{"compound": "monoclinic zirconium(IV) oxide", "system": "Zr-site Co, charge +2, spin 5/2, about C1 symmetry, nucleus: O with 1 Co at 1.99 Å and 3 Zr at 2.22 to 2.67 Å, 1.99 Å from the atom with the most spin", "method": "DD-PBE0 on HSE06 geometries", "remark": "a lower, rearranged state exists; the ground state is unsure", "a_iso(¹⁷O) [MHz]": -6.82, "anisotropic part b of the ¹⁷O hyperfine interaction (A∥ = a_iso + 2b) [MHz]": -3.53, "electric quadrupole interaction constant eQV_zz/h of O-17 [MHz]": -4.14, "Voronoi spin population of the atom [electrons]": 0.101}
{"compound": "alpha-Al2O3", "space_group": "R-3c", "system": "Hg on Al's site, charge 0, spin 1/2, about C1 symmetry, nucleus: O with 3 Al at 1.82 to 1.94 Å and 1 Hg at 2.08 Å, 3.0 Å from the atom with the most spin", "method": "DD-PBE0 on HSE06 geometries", "a_iso(¹⁷O) [MHz]": -14.4, "anisotropic part b of the ¹⁷O hyperfine interaction (A∥ = a_iso + 2b) [MHz]": -16.3, "Voronoi spin population of the atom [electrons]": 0.086}
{"compound": "monoclinic hafnium(IV) oxide", "space_group": "P21/c, monoclinic", "system": "Nb-N pair (Nb_{Hf}–N_{O}), charge -1, spin 1/2, on the O site with 4 Hf at a mean 2.20 Å, about C1 symmetry, nucleus: O with 3 Hf at 2.13 to 2.25 Å and 1 Nb at 2.17 Å, 2.17 Å from the atom with the most spin", "method": "PBEsol on HSE06 geometries", "a_iso(¹⁷O) [MHz]": 0.88, "anisotropic part b of the ¹⁷O hyperfine interaction (A∥ = a_iso + 2b) [MHz]": -2.45, "Voronoi spin population of the atom [electrons]": 0.023}